Computed values

process e⁻ + MoO(NH₂)₂ → MoO(NH₂)⁻ + NH₂ (DEA, gas phase) by CCSD(T)//ωB97X-D3(BJ) (remark: not checked against measurements; some of this molecule's thresholds have a large triples correction; a ground state's spin is unsure) → 0 K thermochemical threshold energy 2.78 eV